DFT results

According to PBEsol, the band of the O-H stretch of hydrogen-bonded OH bonded to Ge (one mode per cell) at the reacting site after the step Ge-O-H* + HfCl4 → Ge-O-HfCl3* + HCl (earlier: GeCl4 binds at O-H and loses Cl as HCl, then H2O replaces the grafted group's Cl with OH, releasing HCl (three times)) on hydroxylated (101) face of α-cristobalite SiO2 with 4.9 OH nm⁻² present as single silanols (computational cell 1.6 nm² in area) (remark: not checked against measurements; the product may have lower forms; rough, from few k-points) has an IR band intensity per simulation cell (sum over both field directions parallel to the surface) of 1500 km/mol.
At the RPBE level, Mo diffusion along the Σ3 (111)[1-10] symmetric tilt grain boundary in fcc Rh (remark: the same calculation in r2SCAN missed its lab check) shows an E_segr vs the solute in its ground-state site in bulk Rh (<0 = bound) of -0.05 eV.
At the r2SCAN level, B on Ti's site in amorphous Ti38B25N37 (mean over sites) (remark: not checked against measurements; a learned potential made the glass; some hops don't start from their lowest state; sites were chosen for an easy hop of the host's atom) shows an energy barrier for hopping into an adjacent Ti vacancy of 0.82 eV.
According to HISS, a pair made of an interstitial F atom and an interstitial F atom in InGaZnO4 (P2/m) (ordered cation arrangement, net magnetization 1 μB (q = -1), 0 μB (q = -2), local-minimum rather than ground-state structure for q = -2) (remark: one charge is never the lowest (negative U); such values missed their lab check) has an E(q = -1, Req of q = -2) − E(q = -1, Req of q = -1) of 1.35 eV, a S (q = -1, from the q = -2 geometry) of 39, a ħΩ (charge -1, -1/-2 configuration coordinate) of 31 meV, an E(q = -2, Req of q = -1) − E(q = -2, Req of q = -2) of 1.47 eV, a S (q = -2, from the q = -1 geometry) of 39 and a ħΩ (charge -2, -1/-2 configuration coordinate) of 34 meV.
According to r2SCAN, an O atom (bonded to 2 Ga and 1 Zn; 2.91 Å from the defect) at an O vacancy (charge +2; the missing O was bonded to 3 Ga; nearest metals Ga at 2.3 Å, Ga at 2.3 Å, Ga at 2.9 Å, Zn at 3.0 Å and Ga at 3.0 Å) in amorphous In-Ga-Zn-O (In:Ga:Zn = 1:4:1) (remark: such values missed their lab check; a learned potential made the glass; includes a lasting rearrangement of the glass) has a C_Q (e²qQ/h) of ¹⁷O of 5.35 MHz and an EFG asymmetry parameter η of 0.70.
At the r2SCAN+rVV10 level, o-Hf0.5Zr0.5O2 (Pca2₁, polar) (uniform cation-plane-crossing switching path through Pbcm (oxygen crosses), (101) film, ε_biax = +1%, one quasirandom Hf16Zr16O64 cell) (remark: this method missed its lab check; real films switch at far lower fields) shows an ideal coercive field from the steepest point of the switching energy profile, forward of 16.8 MV/cm and an ideal coercive field from the steepest point of the switching energy profile, backward of 16.8 MV/cm.
At the rev-vdW-DF2 level, the band of the bend of OH bonded to Hf and two La (the 2nd highest in wavenumber of 4 such; one mode per cell) at the reacting site before the step O-HfCl3* + H2O → O-HfCl2(OH)* + HCl (earlier: HfCl4 binds at O-H and loses Cl as HCl) on hydroxylated hexagonal La2O3(0001) at a coverage of 10.0 OH per nm² (computational cell 1.2 nm² in area) (remark: such values missed their lab check in r2SCAN+rVV10; one of several forms of this termination) shows a harmonic frequency ω of 779 cm-1.
At the harmonic transition-state theory on RPBE//rev-vdW-DF2 level, the elementary step Nb(CH3)3Cl2* ⟶ Nb(CH3)2Cl2* + CH3* on NbSi2(10-12) (Si termination) precovered with 3.3 N(CH3)2/nm² (slab area 1.53 × 10⁻¹⁴ cm² per cell) (remark: the layer rearranges into a higher form than its reference, and a lower one may exist; the search may have missed a lower arrangement of the layer; may be too fast, as any rise to the separated fragments isn't counted; the reactant is unbound in this method, so this means little) shows a log10(k1/s⁻¹), forward step, T = 200 °C of 11.0, a log10(k1/s⁻¹), forward step, T = 300 °C of 11.4 and a log10(k1/s⁻¹), forward step, T = 400 °C of 11.7.
At the PBEsol level, Ni occupying Si sites at the (131) twin plane in C54 TiSi2 (1.37 nm⁻² solute, setting a < b < c) (remark: not checked against measurements) shows a segregation energy at the most favorable site relative to the corresponding bulk TiSi2 site, negative if segregating of -1.20 eV.
According to HSE06//r2SCAN+rVV10, the reaction O(surface) + 2 HCl(g) → 2 Cl(surface) + H2O(g) on initially clean α-Al2O3(0001) after 1:2 replacement of oxygen by chlorine (2.9 O nm⁻² replaced) (periodic surface cell, 1.37 nm² in area) (remark: not checked against measurements; a rebuilt layer, which a real surface needn't reach) has a mean energy of reaction for building up this coverage from zero of -1.61 eV and a mean reaction energy between 0.7 nm⁻² and this coverage of -1.59 eV.
At the HSE06 ΔSCF on r2SCAN geometries level, a pair made of Mg incorporated on the Hf sublattice and S incorporated on the O sublattice in monoclinic HfO2 (charge +2, on the O site with 3 Hf at 2.04 to 2.14 Å, atom: S with 2 O at 1.57 to 1.62 Å, 1 Mg at 2.34 Å and 2 Hf at 2.64 to 3.31 Å, part of the defect) (remark: such values missed their lab check, which had only other elements) shows a S 2p XPS chemical shift vs. S on the O site (q = 0) of 5.68 eV.
At the r2SCAN level, an O atom (bonded to 3 Ga at 1.86 to 1.95 Å) (the lower in coupling of 2 such) in a-InGaO (In:Ga = 1:5) (pristine, quenched model 7) (remark: such values missed their lab check; a learned potential made the glass) shows a C_Q (e²qQ/h) of ¹⁷O of 4.95 MHz and an EFG asymmetry parameter η of 0.77.
According to r2SCAN+rVV10, initially bare CoSi2(111), ending in a Si-Co-Si trilayer, after adsorbing 12.8 S per nm² (1.10 nm² cell) (remark: a rebuilt layer, which a real surface needn't reach) has a back-bond scission count per cell of 12.
According to r2SCAN on HSE06 geometries, Sr on Hf's site next to Sr on Hf's site in HfZrO4 (Pc) (polar orthorhombic phase, Hf and Zr in alternate (001) planes, charge -1, spin 1/2, about C1 symmetry, nucleus: Zr with 7 O at 2.02 to 2.29 Å, 3.99 Å from the atom with the most spin) (remark: this charge is never the stable one; the isotropic part is numerically unsure by about 3 MHz; the isotropic part lacks core polarization; in a test radical the isotropic part was over 25% off the all-electron value) has an a_iso(⁹¹Zr) of -16.8 MHz.
According to rev-vdW-DF2, the band of the Si-N stretch of NH2 bonded to Si (2 modes per cell) at the reacting site after the step N-H* + SiMe3(NMe2) → N-SiMe3* + HNMe2 on Si(100)-(2×1) with 0.5 ML NH2 and 0.5 ML H (one of each on every dimer, NH2 all on one side of the row) (computational cell 1.2 nm² in area) (remark: the product may have lower forms) has an ω_harm (intensity-weighted mean) of 765 cm-1.
At the r2SCAN level, a Zn atom (bonded to 4 O; 3.52 Å from the defect) at an O vacancy holding one H (charge +1; as H on metal; the missing O was bonded to 2 Ga and 1 Zn; nearest metals Ga at 1.8 Å, Ga at 1.9 Å, Zn at 2.6 Å, Zn at 2.9 Å and Ga at 3.3 Å) in a-GaZnO (Ga:Zn = 1:1) (remark: not checked against measurements; a learned potential made the glass; without the cell's charged background, about 0.2 eV higher per unit of positive charge; with the core hole its sign may differ) shows a Zn 1s BE shift (initial state only) vs. mean Zn BE of the defect-free film of -0.33 eV and a change in the atom's initial-state Zn 1s binding energy on introducing the defect of -0.30 eV.
At the r2SCAN level, Si-site C complexed with H in the vicinity of the interface between SiO2 and basal-plane 4H-SiC (at a depth of 3.8 Å in 4H-SiC, measured from interface 2 between its C face (000-1) and SiO2) (remark: one site in one model; the passivant doesn't stay bonded at the defect; not checked against measurements) shows an Eb(H) at constant q = 0 (vs. free H atom, Eb > 0 means bound) of 2.03 eV, a H binding energy Eb (vs. free atom, positive = bound, EF at the 4H-SiC VBM) of 3.07 eV and an energy released on binding a free H atom with the Fermi level in the middle of the 4H-SiC band gap of 2.03 eV.
According to r2SCAN-D4/SMD//B3LYP-D4, the aqueous cleavage of the In-O bond of In(OH)2(H2O)-OGa(OH)2(H2O) (a cluster model of an oxide of In, Ga, Zn or Sn, such as IGZO or ITO) by oxalic acid (3 additional explicit water molecules, 1 M etchant, pathway in which the metal first binds the incoming group) (remark: this method missed its lab check; the change with temperature is unreliable; the metal has fewer neighbors than in many solids, so may react far more easily than its film; the metal may hold too few waters; ωB97M-V's barriers on metals are below measured ones; forms with a further bridge, which can be much lower, were left out) has a log₁₀(k_TST/s⁻¹) per bond (80 °C, [etchant] = 1 M) of 4.8.
According to LDA, a bilayer of GaSe-type GaInS2 (S-Ga-In-S from the bottom) on HfSe2 in AbC BaaB stacking (stacking order: bottom → top, anions: uppercase, in-plane lattices: strained to match) (remark: not checked against measurements) has an energy relative to AbC AccA stacking of 17.48 meV per unit cell, a distance from the top atomic plane of the lower layer to the bottom atomic plane of the upper layer of 3.001 Å, an electrostatic potential difference (vacuum above minus vacuum below) of -453.0 mV, an interlayer shear mode (SM) frequency for rigid layers of 12.0 cm-1 and an interlayer breathing frequency ωLB in the rigid-layer model of 27.4 cm-1.
At the HSE06 level, a P vacancy with added F near the interface of pseudomorphic In0.5Ga0.5As on InP(001) (2.3 Å into the InP from interface 1) (remark: one site in one model) shows a total spin magnetisation in charge state 0 of 0.00 Bohr magnetons, a length of the shortest bond formed by the F atom, with In, charge state 0 of 2.206 Å and a partial charge of the fluorine atom from intrinsic atomic orbitals, charge state 0 of -0.56 e.
At the r2SCAN level, InAs (F-43m) with Mn on 3.12% of the In sites (5.6×10²⁰ cm⁻³) (periodic array of neutral dopants, at the undoped r2SCAN+rVV10 lattice, no spin-orbit coupling) (remark: not checked against measurements) shows a Mn contribution to the conduction band minimum of 0.7 % and an exchange splitting of the conduction band minimum (minority minus majority spin) of 0.025 eV.
At the HSE06 level, a pair made of Ge incorporated on the Al sublattice and Y incorporated on the Al sublattice in AlN (charge 0, spin 1/2, about C1 symmetry, nucleus: N with 2 Al at 1.83 to 1.84 Å, 1 Ge at 1.91 Å and 1 Y at 2.19 Å, 1.91 Å from the atom with the most spin) (remark: this charge is never the stable one) shows a principal component of A(¹⁴N) with the smallest absolute value of 38.4 MHz, a principal component of A(¹⁴N) with the second-largest magnitude of 38.9 MHz, a largest-magnitude principal component of the nitrogen-14 hyperfine interaction of 56.6 MHz and a core-polarization contribution to the ¹⁴N isotropic hyperfine coupling constant of -5.26 MHz.
At the ωB97M-V//ωB97X-D3(BJ) level, the gas-phase dissociative ionization e⁻ + YCp2(SH) → YCp(SH) + Cp⁺ + 2 e⁻ (remark: not checked against measurements) shows a thermodynamic threshold energy at 0 K of 13.05 eV.
According to PBE0-D3(BJ)//ωB97X-D3(BJ), the gas-phase ion-pair formation e⁻ + Ni(OH)(iPr-amd) → Ni(OH)⁻ + iPr-amd⁺ (rearranged) + e⁻ (iPr-amd: N,N'-diisopropylacetamidinato) (remark: not checked against measurements; a ground state's spin is unsure) has a thermodynamic threshold energy at 0 K of 8.25 eV.